Simulation summary

Compound, Symmetry, Method, Remark, Formation energy per atom [eV per atom], lab value
Pb2SSe, C2/m, MACE-MPA-0 (machine-learned potential), -, -0.56, -
Hf2TaNbGe2, P-4m2, DFT-PBEsol, -, -0.64, -
AlMnSi, Pnma, PET-OMat-S (machine-learned potential), -, -0.39, -
ordered In0.4Ga0.4Al0.2P, Imm2, r2SCAN+D4, doubtful: it includes the strain energy of another functional's geometry, -0.49, -
IrV5, Cmmm, DFT-r2SCAN, -, -0.36, -
MoS3, Imma, DFT-r2SCAN, -, -0.38, MoS3 (phase not stated): formation enthalpy -61.2 kcal/mol (298 K)
HfBaAs2, R-3m, RPA@r2SCAN, -, -1.17, -
Fr2TlInBr6, Fm-3m, DFT-PBEsol, -, -1.35, -
CuAuZr4, I422, WC, doubtful: it includes the strain energy of another functional's geometry, -0.27, -
TlAgSTe, I2_12_12_1, DFT-r2SCAN, -, -0.18, -
Na2RbAs, Fm-3m, PET-MAD-S 1.6 (machine-learned potential), -, -0.47, -
Ti3WC4, I4/mmm, DFT-HSE06, -, -0.83, -